DFT results

According to DFT-PBEsol, CsNa₂LaBr₆ (R3) has a cell volume per atom of 35.3 A^3/atom.